DFT results

Within LAK ΔSCF on r2SCAN geometries, an O atom (neighbours In at 2.18 Å (which has 6 O), In at 2.21 Å (6 O), In at 2.28 Å (7 O), In at 2.30 Å (6 O)) in amorphous In-Ga-O with In:Ga = 1:1 (non-defective cell, melt-quench realization 4) (remark: not checked against measurements; a learned potential made the glass) is found to have a core-level O 1s binding-energy shift (relative to its element's mean in the defect-free film) of -0.14 eV.
Within RPBE ΔSCF on r2SCAN+rVV10 geometries, an O atom (bonded to C, and to 2 Ru of the surface) of intact adsorbed butanal on Ru(0001) with a quarter monolayer of atomic oxygen adsorbed at hcp hollows in a (2×2) arrangement (adsorption density 0.99 nm⁻²) (remark: not checked against measurements) is found to have a core-level O 1s binding-energy shift (relative to O bonded to C in gaseous butanal, after adding the adsorbate-free surface's work function) of -2.50 eV.
An O atom (neighbours Zn at 1.95 Å (which has 4 O), In at 2.09 Å (6 O), In at 2.11 Å (6 O)) in amorphous In-Zn-O with In:Zn = 2:1 (non-defective cell, melt-quench realization 2) was studied in r2SCAN ΔSCF (remark: not checked against measurements; a learned potential made the glass), where its core-level O 1s binding-energy shift (relative to its element's mean in the defect-free film) equals -0.53 eV.
Within PBEsol ΔSCF on HSE06 geometries, an O atom (bonded to 3 Hf at 2.10 to 2.21 Å; 5.5 Å into the amorphous HfO2 from the interface) in a stack of HfO2-covered, indium-terminated InP(001) (remark: atoms' shifts narrowly missed their lab check; one small model of the interface) is found to have a core-level O 1s binding-energy shift (relative to the mean line inside the amorphous HfO2) of -0.26 eV, an initial-state part of the O 1s shift (relative to the mean line inside the amorphous HfO2) of -0.20 eV and a final-state (screening) part of the O 1s shift (relative to the mean line inside the amorphous HfO2) of -0.06 eV.